Simulation summary

Sn at the coincidence interface of Rh(111) with β-Si3N4(0001), one solute atom per 1.56 nm², matched at 25:3 surface cells, rotated by 30°, Si3N4 strained by 2% and 2% / RPBE (remark: the same calculation in r2SCAN missed its lab check; an idealized interface, with no sites tried inside the Si3N4; the fracture surfaces are metastable; includes a transfer of charge that parted faces wouldn't have) / Δ(2γ_int) per solute atom in the Rice-Wang model, solute on the Si3N4 fracture surface (negative = embrittling): 0.75 eV
interstitial O in amorphous In-Ga-Zn oxide (In:Ga:Zn = 3:1:2), at a site where it rests at charge 0 as a peroxide ion, with O bonded to Zn at 1.99 Å, In at 2.29 Å, In at 2.36 Å, and O bonded to In at 2.15 Å, In at 2.48 Å / r2SCAN meta-GGA (remark: a learned potential made the glass; not checked against measurements, and a related check on crystals missed; one site in one model) / (0/2-) thermodynamic transition level above the valence band edge: 0.50 eV